[transition-state theory on HSE06-D3(BJ)//r²SCAN+rVV10] amorphous HfO2 with 6.7 OH per nm², reaction O-H* + HfCl4 → O-HfCl3* + HCl at a full inhibitor layer of aniline (bound by aniline + OH* → C6H6N* + H2O; 4.2 per nm²), less one molecule per cell,, 1.19 nm² cell, gas at 10 Pa (remark: not checked against measurements; from a constrained structure, not a true saddle; one patch of a glass that a learned potential made; the top may be a constrained point on the way into the layer; with estimated vibrations): log10 of the net rate per site in s⁻¹, ignoring competing reactions (250 °C) = 4.0, log10 of the net rate per site in s⁻¹, ignoring competing reactions (350 °C) = 3.6
[transition-state theory on rev-vdW-DF2//r²SCAN+rVV10] bare Cu(111), HfCl4 adsorbed on a full inhibitor layer of phenol (bound by phenol → C6H5O* + ½ H2; 4.7 per nm²), 1.48 nm² cell, gas at 10 Pa (remark: not checked against measurements; with estimated vibrations): log10 of the equilibrium fractional coverage by the intact molecule, ignoring reactions (250 °C) = -10.1
[transition-state theory on r²SCAN+rVV10] clean (100) surface of TiN, Mo(CO)6 adsorbed on a full inhibitor layer of pyridine (bound by pyridine → C5H4N* + ½ H2; 4.5 per nm²), less one molecule per cell,, 1.78 nm² cell, gas at 10 Pa (remark: not checked against measurements; its electronic state is in doubt; with estimated vibrations): log10 of the equilibrium fractional coverage by the intact molecule, ignoring reactions (250 °C) = -8.4
[transition-state theory on r²SCAN+rVV10] clean Ru(0001) surface, reaction NiCp2 → C10H9Ni* + H* (by C-H scission; NiCp2 = bis(cyclopentadienyl)nickel) at a full inhibitor layer of aniline (bound by aniline → C6H6N* + ½ H2; 1.9 per nm²), 1.57 nm² cell, gas at 10 Pa (remark: not checked against measurements; assumes that the H is carried off; from a constrained structure, not a true saddle; the top may be a constrained point on the way into the layer; with estimated vibrations): log10 of the net rate per site in s⁻¹, ignoring competing reactions (150 °C) = 4.3, log10 of the net rate per site in s⁻¹, ignoring competing reactions (250 °C) = 4.2, log10 of the net rate per site in s⁻¹, ignoring competing reactions (350 °C) = 3.6
[transition-state theory on rev-vdW-DF2//r²SCAN+rVV10] clean W(110) surface, (diisopropylamino)silane adsorbed on a full inhibitor layer of butanethiol (bound by BuSH → C4H9S* + ½ H2; 6.1 per nm²), 1.48 nm² cell, gas at 10 Pa (remark: not checked against measurements; with estimated vibrations): log10 of the equilibrium fractional coverage by the intact molecule, ignoring reactions (250 °C) = -11.1
[transition-state theory on optB88-vdW//r²SCAN+rVV10] a-SiO2 with a surface OH coverage of 4.1 per nm², tricarbonyl(trimethylenemethane)ruthenium adsorbed on a full inhibitor layer of (dimethylamino)dimethyl(octyl)silane (bound by SiMe2(nOct)(NMe2) + H* → SiC10H23* + C2H7N; 2.8 per nm²), 1.45 nm² cell, gas at 10 Pa (remark: not checked against measurements; one patch of a glass that a learned potential made; the slab has a lower form; with estimated vibrations): log10 of the equilibrium fractional coverage by the intact molecule, ignoring reactions (250 °C) = -4.4